Calculated properties

- Zn2SiO4-III, vanadium dopant on a Zn site: the study of a defect in HSE06 (with r2SCAN's lattice and size correction) donor level below the CBM (HSE06) 0.80 eV, deepest defect energy level above the VBM or below the CBM, whichever is closer (DFT-HSE06) 1.01 eV